First-principles data

[SevenNet-l3i5 (machine-learned potential)] TiNiZn₅ [P4/mmm], (001) biaxial strain, ε_∥ = +2.4%, ε_⊥ = 0: E(ε) − E(0) = 10.59 meV per atom, mean biaxial stress (tension positive) = 4.374 GPa
[r2SCAN] Ru3ZnGe2 [P4/mmm], at 9 GPa: electronic density of states near the Fermi level (within about 0.2 eV) = 0.623 states/eV per atom
[r2SCAN-L] Mo [Fm-3m]: electronic density of states near the Fermi level (within about 0.2 eV) = 1.301 states/eV per atom, mean Fermi velocity ⟨v_F⟩ = 5.247 10⁵ m/s, E − E_bcc = 443.6 meV per atom
[MACE-MPA-0 (machine-learned potential)] Ir7RhNi2 [P3m1], -1.5% uniaxial strain along [0001]: E(ε) − E(0) = 3.350 meV per atom, tension-positive uniaxial stress = -5.215 GPa
[SevenNet-l3i5 (machine-learned potential)] BaFe₂Ga₅ [Immm] (remark: doubtful: it relaxed to a cell whose proportions differ from the given one's by over 8%): G_H = 17.52 GPa, aggregate Young's modulus Y (VRH) = 46.16 GPa, ν_VRH = 0.317, longitudinal acoustic velocity (polycrystalline average) = 3.217 km/s, aggregate shear-wave velocity V_S = 1.665 km/s, θ_D^el = 205.7 K
[PBEsol] TiWMoCo5 [Amm2] (remark: without LO-TO splitting): ω_max(Γ) = 283 cm^-1
[BEEF-vdW] UPt₂Sn [P6₃/mmc]: electronic density of states near the Fermi level (within about 0.2 eV) = 1.330 states/eV per atom, spin polarization near the Fermi level = 45.26 %, max. atomic spin moment m_s = 2.155 μB
[r2SCAN] Mg5RhZn [P4/mmm]: bulk elastic modulus = 56 GPa
[PBEsol] Hf₆ZnAl₅ [Cmmm]: atomic volume = 18.1 Å3/atom
[PBEsol+DMFT] Mn₃AuN [P-4m2], (110) plane strained biaxially by +1.5%: largest long-lived d-shell local moment in the paramagnetic state = 3.635 μB, maximum short-time (τ = 0) d-shell moment = 3.784 μB
[PBEsol+DMFT] FeNi₂S₄ [C2/m]: largest long-lived d-shell local moment in the paramagnetic state = 0.394 μB, maximum short-time (τ = 0) d-shell moment = 1.666 μB, quasiparticle mass enhancement = 1.397
[r2SCAN] Ca₂SnSe₄ [Cmmm]: formation enthalpy = -1.47 eV per atom
[LDA] Mn₂B [I4/mcm]: electronic density of states near the Fermi level (within about 0.2 eV) = 0.781 states/eV per atom
[WC] MgGa₂SnN₄ [Pmm2]: formation enthalpy = -0.42 eV per atom
[HSE06] Fe₁₄AlGe [Cmmm]: electronic density of states near the Fermi level (within about 0.4 eV) = 0.402 states/eV per atom, spin polarization near the Fermi level = -42.95 %, max. atomic spin moment m_s = 3.086 μB
[r2SCAN] TaNb₆ [I4/mmm]: electronic density of states near the Fermi level (within about 0.2 eV) = 1.473 states/eV per atom, G_H = 30.97 GPa, aggregate Young's modulus Y (VRH) = 87.83 GPa, single-crystal elastic constant C11 = 256.6 GPa, single-crystal elastic constant C12 = 138.3 GPa, single-crystal elastic constant C13 = 140.0 GPa
[r2SCAN] Pt₂ZnGe₂ [P-3m1]: unit cell dimension a = 4.329 Å, lattice parameter c = 5.172 Å, mass density = 11.88 g cm⁻³, average distance from each atom to its closest neighbor = 2.549 Å, minimum first-shell coordination distance d_min of Pt = 2.516 Å, maximum first-shell Pt–neighbour separation r_max = 2.678 Å
[r2SCAN] TiPt₃ [Pmmn]: formation enthalpy = -0.88 eV per atom
[evGW0@r2SCAN] Cd₃HgSe₄ [Pmm2]: calculated E_gap = 0.80 eV
[r2SCAN] Co₄RuAl₃ [P4mm]: magnetic moment per atom = 0.85 μB/atom
[HSE12] Y₆FeAs₂ [P-62m]: electronic density of states near the Fermi level (within about 0.2 eV) = 0.529 states/eV per atom, spin polarization near the Fermi level = -28.26 %, max. atomic spin moment m_s = 2.961 μB
[r2SCAN] Zr₄AsP₃ [Pm-3m] (remark: doubtful): electronic density of states near the Fermi level (within about 0.2 eV) = 0.422 states/eV per atom
[PET-OMat-S (machine-learned potential)] RbInS₂ [R-3m]: single-crystal elastic constant C44 = 21.10 GPa, ν_VRH = 0.296, longitudinal acoustic velocity (polycrystalline average) = 4.050 km/s, aggregate shear-wave velocity V_S = 2.181 km/s, θ_D^el = 244.3 K
[EV93] Sr3CoPtO6 [R-3c]: magnetic moment per atom = 0.27 μB/atom
[HSE06+D3] C6H4BrNO [P21], at 2 GPa: calculated E_gap = 2.57 eV
[r2SCAN] La5Si4 [C2/m]: unit cell dimension a = 11.29 Å, cell length b = 4.580 Å, lattice parameter c = 10.21 Å, mass density = 5.498 g cm⁻³, average distance from each atom to its closest neighbor = 2.862 Å, lattice angle β of the conventional cell = 112.6 degrees [lab value: La5Si4 (P41212): density 5.372 g/cm³ (X-ray)]
[PBEsol] In₂Au₄BiSb [Amm2], +0.8% [010] uniaxial strain (remark: doubtful): E(ε) − E(0) = 0.262 meV per atom
[PBEsol] AlVO₄ [Cmcm]: atomic volume = 10.8 Å3/atom
[HSE12s] Ru₂PdNiSiGe₃ [Pm] (remark: doubtful: it includes the strain energy of another functional's geometry): energy difference ΔE with respect to the Cm ordered configuration = -0.156 meV per atom
[WC] TaRe2Ga [P4/mmm]: atomic volume = 15.2 Å3/atom
[r2SCAN+D3(BJ)] N [Immm]: CBM effective mass = 2.06 mₑ
[r2SCAN+rVV10] GeIn₄STe₆ [P-3m1], (0001) plane strained biaxially by -2%: strain perpendicular to the (0001) plane = 1.930 %